monoclinic As$_{2}$Se$_{3}$ (space group #14), point defect $\mathrm{Co_{i}}$ | r2SCAN+rVV10 (remark: a lower state may be missing) | local moment on the Co atom (charge -2, in its PAW sphere) 0.75 μB